{"compound": "a-Ga2O3", "system": "Ga atom (neighbours O at 1.80, 1.82, 1.83 and 1.85 Å; nearest metal Ga at 3.01 Å; 4.52 Å from the defect) at interstitial H (charge 0; as unbonded H; nearest metals Ga at 2.4 Å, Ga at 2.7 Å, Ga at 2.8 Å, Ga at 2.9 Å and Ga at 3.0 Å)", "method": "r2SCAN meta-GGA", "remark": "a learned potential made the glass; this method's Ga and In couplings were 30 to 70% too small in two measured radicals; the isotropic part lacks core polarization; this form is never the stable one in HSE06", "⁶⁹Ga Fermi-contact hyperfine constant [MHz]": 14.1, "principal ⁶⁹Ga hyperfine coupling constant of smallest magnitude [MHz]": 12.5, "intermediate-magnitude ⁶⁹Ga A-tensor principal component [MHz]": 12.7, "largest-magnitude ⁶⁹Ga A-tensor principal component [MHz]": 17.0}
{"compound": "amorphous Ga-Zn oxide (Ga:Zn = 5:1)", "system": "Ga atom (neighbours O at 1.86, 1.87 and 1.87 Å; nearest metal Ga at 2.94 Å; 1.53 Å from the defect) with the most spin in its sphere at an O vacancy (charge +1; the missing O was bonded to 2 Ga and 1 Zn; nearest metals Ga at 1.5 Å, Zn at 2.3 Å, Ga at 2.4 Å, Ga at 3.0 Å and Zn at 3.5 Å)", "method": "LAK on r2SCAN geometries", "remark": "not checked against measurements; a learned potential made the glass; the isotropic part lacks core polarization; this form is never the stable one in HSE06", "⁶⁹Ga Fermi-contact hyperfine constant [MHz]": 2914, "principal ⁶⁹Ga hyperfine coupling constant of smallest magnitude [MHz]": 2826, "intermediate-magnitude ⁶⁹Ga A-tensor principal component [MHz]": 2827, "largest-magnitude ⁶⁹Ga A-tensor principal component [MHz]": 3090}
{"compound": "amorphous ternary oxide containing indium and gallium in a mole ratio of 1 to 5", "system": "Ga atom (neighbours O at 1.85, 1.89 and 1.90 Å; H at 1.66 Å; nearest metal Ga at 2.75 Å; 1.66 Å from the defect) at an O vacancy holding one H (charge 0; as H on metal; the missing O was bonded to 3 Ga; nearest metals Ga at 1.8 Å, Ga at 1.9 Å, Ga at 2.2 Å, Ga at 3.3 Å and In at 3.9 Å)", "method": "HSE06 on r2SCAN geometries", "remark": "not checked against measurements; a learned potential made the glass; the structure isn't a minimum in HSE06; this method's Ga and In couplings were 30 to 70% too small in two measured radicals; the isotropic part lacks core polarization; this form is never the stable one in HSE06", "⁶⁹Ga Fermi-contact hyperfine constant [MHz]": 206, "principal ⁶⁹Ga hyperfine coupling constant of smallest magnitude [MHz]": 190, "intermediate-magnitude ⁶⁹Ga A-tensor principal component [MHz]": 192, "largest-magnitude ⁶⁹Ga A-tensor principal component [MHz]": 236}
{"compound": "amorphous ternary oxide containing gallium and zinc in a mole ratio of 2 to 1", "system": "Ga atom (neighbours O at 1.85, 1.88, 1.91 and 1.97 Å; nearest metal Ga at 3.08 Å; 3.93 Å from the defect) at an O vacancy (charge +1; the missing O was bonded to 3 Ga; nearest metals Ga at 1.6 Å, Ga at 1.8 Å, Ga at 1.9 Å, Ga at 3.3 Å and Zn at 3.5 Å)", "method": "HSE06 on r2SCAN geometries", "remark": "not checked against measurements; a learned potential made the glass; it may ionize in a larger cell; this method's Ga and In couplings were 30 to 70% too small in two measured radicals; the isotropic part lacks core polarization; this form is never the stable one in HSE06", "⁶⁹Ga Fermi-contact hyperfine constant [MHz]": 219, "principal ⁶⁹Ga hyperfine coupling constant of smallest magnitude [MHz]": 215, "intermediate-magnitude ⁶⁹Ga A-tensor principal component [MHz]": 216, "largest-magnitude ⁶⁹Ga A-tensor principal component [MHz]": 228}
{"compound": "amorphous InGaZnO_x (In/Ga/Zn molar ratio 1/3/2)", "system": "Ga atom (neighbours O at 1.85, 1.86, 1.91 and 1.94 Å; H at 1.95 Å; nearest metal In at 2.99 Å; 1.92 Å from the defect) at an O vacancy holding one H (charge 0; as H on metal; the missing O was bonded to 2 Ga and 1 Zn; nearest metals Ga at 1.9 Å, Zn at 1.9 Å, Ga at 2.5 Å, Ga at 3.2 Å and In at 3.4 Å)", "method": "HSE06 on r2SCAN geometries", "remark": "not checked against measurements; a learned potential made the glass; this method's Ga and In couplings were 30 to 70% too small in two measured radicals; the isotropic part lacks core polarization; this form is never the stable one in HSE06", "⁶⁹Ga Fermi-contact hyperfine constant [MHz]": 70.9, "principal ⁶⁹Ga hyperfine coupling constant of smallest magnitude [MHz]": 66.9, "intermediate-magnitude ⁶⁹Ga A-tensor principal component [MHz]": 67.0, "largest-magnitude ⁶⁹Ga A-tensor principal component [MHz]": 78.8}
{"compound": "InGaZnO4 (amorphous, low density, 5.24 g/cm³)", "system": "Ga atom (neighbours O at 1.80, 1.81, 1.87 and 1.91 Å; nearest metal Zn at 2.81 Å; 4.84 Å from the defect) at an O vacancy holding one H (charge 0; as H on metal; the missing O was bonded to 1 In, 1 Ga and 1 Zn; nearest metals Zn at 2.1 Å, Ga at 2.2 Å, In at 2.3 Å, Zn at 2.8 Å and In at 3.0 Å)", "method": "LAK on r2SCAN geometries", "remark": "not checked against measurements; a learned potential made the glass; the isotropic part lacks core polarization; this form is never the stable one in HSE06", "⁶⁹Ga Fermi-contact hyperfine constant [MHz]": 52.7, "principal ⁶⁹Ga hyperfine coupling constant of smallest magnitude [MHz]": 49.2, "intermediate-magnitude ⁶⁹Ga A-tensor principal component [MHz]": 49.5, "largest-magnitude ⁶⁹Ga A-tensor principal component [MHz]": 59.3}
{"compound": "amorphous ternary oxide containing gallium and zinc in a mole ratio of 1 to 1", "system": "Ga atom (neighbours O at 1.86, 1.88, 2.01 and 2.14 Å; H at 1.59 Å; nearest metal Ga at 2.86 Å; 1.59 Å from the defect) at an O vacancy holding one H (charge 0; as H on metal; the missing O was bonded to 2 Ga and 1 Zn; nearest metals Ga at 1.9 Å, Ga at 1.9 Å, Zn at 2.0 Å, Ga at 3.6 Å and Ga at 3.6 Å)", "method": "HSE06 on r2SCAN geometries", "remark": "not checked against measurements; a learned potential made the glass; it may ionize in a larger cell; this method's Ga and In couplings were 30 to 70% too small in two measured radicals; the isotropic part lacks core polarization; this form is never the stable one in HSE06", "⁶⁹Ga Fermi-contact hyperfine constant [MHz]": 553, "principal ⁶⁹Ga hyperfine coupling constant of smallest magnitude [MHz]": 537, "intermediate-magnitude ⁶⁹Ga A-tensor principal component [MHz]": 538, "largest-magnitude ⁶⁹Ga A-tensor principal component [MHz]": 586}
{"compound": "amorphous ternary oxide containing indium and gallium in a mole ratio of 1 to 1", "system": "Ga atom (neighbours O at 1.81, 1.81 and 1.83 Å; nearest metal Ga at 3.04 Å; 1.98 Å from the defect) with the most spin in its sphere at an O vacancy (charge +1; the missing O was bonded to 2 In and 1 Ga; nearest metals Ga at 2.0 Å, In at 2.1 Å, In at 2.2 Å, Ga at 3.7 Å and In at 3.7 Å)", "method": "r2SCAN meta-GGA", "remark": "not checked against measurements; a learned potential made the glass; this method's Ga and In couplings were 30 to 70% too small in two measured radicals; the isotropic part lacks core polarization; this form is never the stable one in HSE06", "⁶⁹Ga Fermi-contact hyperfine constant [MHz]": 728, "principal ⁶⁹Ga hyperfine coupling constant of smallest magnitude [MHz]": 690, "intermediate-magnitude ⁶⁹Ga A-tensor principal component [MHz]": 692, "largest-magnitude ⁶⁹Ga A-tensor principal component [MHz]": 801}
{"compound": "amorphous InGaZnO_x (In/Ga/Zn molar ratio 1/2/1)", "system": "Ga atom (neighbours O at 1.82, 1.89, 1.90 and 1.92 Å; nearest metal Zn at 3.03 Å; 4.65 Å from the defect) at an O vacancy (charge +1; the missing O was bonded to 2 Ga and 1 Zn; nearest metals Ga at 1.6 Å, Zn at 2.6 Å, Ga at 2.7 Å, Ga at 2.9 Å and Ga at 3.1 Å)", "method": "LAK on r2SCAN geometries", "remark": "not checked against measurements; a learned potential made the glass; the isotropic part lacks core polarization; this form is never the stable one in HSE06", "⁶⁹Ga Fermi-contact hyperfine constant [MHz]": 94.0, "principal ⁶⁹Ga hyperfine coupling constant of smallest magnitude [MHz]": 90.0, "intermediate-magnitude ⁶⁹Ga A-tensor principal component [MHz]": 90.0, "largest-magnitude ⁶⁹Ga A-tensor principal component [MHz]": 101}